Simulation summary

DFT (r2SCAN) run on Heusler Rh2CuSn (Fm-3m, cubic), dilute Al dopant (remark: it replaces Cu; with a chemical potential of -0.35 eV for the replaced atom) finished: ΔH_sol (elemental solute reference) = -2.34 eV
DFT (r2SCAN) run on Mn2 Ti1 V1 (P4/mmm, tetragonal), dilute Cu dopant (remark: it replaces Ti; with a chemical potential of -0.21 eV for the replaced atom) finished: ΔH_sol (elemental solute reference) = 0.37 eV
DFT (r2SCAN) run on Co1 Ga1 Zr1 (P-62m, hexagonal), dilute V dopant (remark: it replaces Ga; with a chemical potential of -0.96 eV for the replaced atom) finished: ΔH_sol (elemental solute reference) = 0.21 eV
DFT (r2SCAN) run on ordered NiGe0.5Si0.5 (P21/m, monoclinic), dilute Hf dopant (remark: it replaces Si; with a chemical potential of -0.53 eV for the replaced atom) finished: ΔH_sol (elemental solute reference) = 0.10 eV
DFT (r2SCAN) run on D8m W5Si3, dilute Ba dopant (remark: it replaces W; with a chemical potential of 0.0 eV for the replaced atom) finished: ΔH_sol (elemental solute reference) = 6.41 eV
DFT (r2SCAN) run on tau-Ta2Ni21B6, dilute S dopant (remark: it replaces Ta; with a chemical potential of -1.81 eV for the replaced atom) finished: ΔH_sol (elemental solute reference) = -0.30 eV
DFT (r2SCAN) run on C54-TiSi2, dilute Te dopant (remark: it replaces Si; with a chemical potential of 0.0 eV for the replaced atom) finished: ΔH_sol (elemental solute reference) = 1.25 eV
DFT (r2SCAN) run on Ni1 Sb3 Ti5 (P63/mcm, hexagonal), dilute Rh dopant (remark: it replaces Ni; with a chemical potential of -0.71 eV for the replaced atom) finished: ΔH_sol (elemental solute reference) = -0.88 eV
DFT (r2SCAN) run on orthorhombic Mo2C, dilute Pd dopant (remark: it replaces Mo; with a chemical potential of -0.08 eV for the replaced atom) finished: ΔH_sol (elemental solute reference) = 1.40 eV
DFT (r2SCAN) run on Pd (Fm-3m, cubic), dilute Mn dopant (remark: it replaces Pd) finished: ΔH_sol (elemental solute reference) = -1.60 eV, enthalpy of solution at saturation = -0.01 eV, misfit volume ΔV = -0.5 Å³ per solute atom, impurity magnetic moment = 4.2 μB
DFT (r2SCAN) run on Cu4 Sn2 Sr1 (I4/mcm, tetragonal), dilute Si dopant (remark: it replaces Sn; with a chemical potential of -0.28 eV for the replaced atom) finished: ΔH_sol (elemental solute reference) = -0.17 eV
DFT (r2SCAN) run on N2 Ti1 V1 (P4/mmm, tetragonal), dilute Pd dopant (remark: it replaces V; with a chemical potential of -1.68 eV for the replaced atom) finished: ΔH_sol (elemental solute reference) = 3.37 eV
DFT (r2SCAN) run on CsCl-type CoGa, dilute W dopant (remark: it replaces Ga; with a chemical potential of -0.38 eV for the replaced atom) finished: ΔH_sol (elemental solute reference) = 0.22 eV
DFT (r2SCAN) run on C4 Hf5 N1 (Immm, orthorhombic), dilute Al dopant (remark: it replaces Hf; with a chemical potential of -2.23 eV for the replaced atom) finished: ΔH_sol (elemental solute reference) = 0.97 eV
DFT (r2SCAN) run on Ge2 Ni1 (Cmce, orthorhombic), dilute Ca dopant (remark: it replaces Ge; with a chemical potential of 0.0 eV for the replaced atom) finished: ΔH_sol (elemental solute reference) = -0.64 eV
DFT (r2SCAN) run on Al9 Ba1 Ir2 (P6/mmm, hexagonal), dilute Si dopant (remark: it replaces Al; with a chemical potential of -0.39 eV for the replaced atom) finished: ΔH_sol (elemental solute reference) = 0.18 eV
DFT (r2SCAN) run on Er1 Mn1 Ni4 (F-43m, cubic), dilute Sn dopant (remark: it replaces Mn; with a chemical potential of -0.41 eV for the replaced atom) finished: ΔH_sol (elemental solute reference) = -0.46 eV
DFT (r2SCAN) run on ZrBe2 (P6/mmm), dilute V solute (remark: it replaces Zr; Another defect let the crystal relax to a form that is 5 meV per atom lower, so the crystal may be unstable, though in a metal so small a gain may come from the sampling of k-points; with a chemical potential of 0.0 eV for the replaced atom) finished: ΔH_sol (elemental solute reference) = 0.93 eV
r2SCAN+rVV10 run on graphite (C) (P63/mmc), dilute S solute (remark: it replaces C) finished: ΔH_sol (elemental solute reference) = 4.19 eV, enthalpy of solution at saturation = 4.19 eV, misfit volume ΔV = 6.1 Å³ per solute atom, maximum binding energy between the solute and a neighbouring vacancy = 4.55 eV
DFT (r2SCAN) run on N1 Nb1 (Fm-3m, cubic), dilute substitutional La impurity at the Nb site (remark: with a chemical potential of -0.69 eV for the replaced atom) finished: ΔH_sol (elemental solute reference) = -1.25 eV
DFT (r2SCAN) run on hcp Al (P63/mmc, hexagonal), dilute Sn dopant (remark: it replaces Al) finished: ΔH_sol (elemental solute reference) = 1.12 eV, misfit volume ΔV = 11.6 Å³ per solute atom, maximum binding energy between the solute and a neighbouring vacancy = 0.26 eV
DFT (r2SCAN) run on ZrCu2Zn (Fm-3m), dilute Pt solute (remark: it replaces Cu; with a chemical potential of -0.11 eV for the replaced atom) finished: ΔH_sol (elemental solute reference) = -1.31 eV
r2SCAN+rVV10 run on 1T-TiSe2 (P-3m1), dilute Pd solute (remark: it replaces Ti; with a chemical potential of -3.91 eV for the replaced atom) finished: ΔH_sol (elemental solute reference) = -0.54 eV
DFT (r2SCAN) run on fluorite-type CoSi2 (Fm-3m, cubic), dilute Ga dopant (remark: it replaces Si; with a chemical potential of -0.25 eV for the replaced atom) finished: ΔH_sol (elemental solute reference) = 0.51 eV
DFT (r2SCAN) run on Co1 Ga2 Zr6 (P-62m, hexagonal), dilute Al dopant (remark: it replaces Ga; with a chemical potential of -1.59 eV for the replaced atom) finished: ΔH_sol (elemental solute reference) = -1.22 eV
DFT (r2SCAN) run on cubic V3Si, dilute substitutional B impurity at the Si site (remark: with a chemical potential of -1.87 eV for the replaced atom) finished: ΔH_sol (elemental solute reference) = -0.12 eV
DFT (r2SCAN) run on La6 Pd13 Zn4 (Im-3m, cubic), dilute Ga dopant (remark: it replaces Zn; with a chemical potential of -0.63 eV for the replaced atom) finished: ΔH_sol (elemental solute reference) = -0.98 eV
DFT (r2SCAN) run on Ti2AlC MAX phase, dilute Ta dopant (remark: it replaces Ti; with a chemical potential of -0.66 eV for the replaced atom) finished: ΔH_sol (elemental solute reference) = -0.49 eV
DFT (r2SCAN) run on CoNiSi4 (P4/mmm), dilute Mn solute (remark: it replaces Co; with a chemical potential of -1.49 eV for the replaced atom) finished: ΔH_sol (elemental solute reference) = -0.11 eV
DFT (r2SCAN) run on YPd2Ge2 (I4/mmm), dilute P solute (remark: it replaces Ge; with a chemical potential of -0.35 eV for the replaced atom) finished: ΔH_sol (elemental solute reference) = -0.89 eV
DFT (r2SCAN) run on Mo1 Ru3 (P-6m2, hexagonal), dilute Co dopant (remark: it replaces Mo; with a chemical potential of 0.0 eV for the replaced atom) finished: ΔH_sol (elemental solute reference) = -0.22 eV
DFT (r2SCAN) run on B4 Y1 (P4/mbm, tetragonal), dilute substitutional Hf impurity at the Y site (remark: with a chemical potential of -3.23 eV for the replaced atom) finished: ΔH_sol (elemental solute reference) = -1.59 eV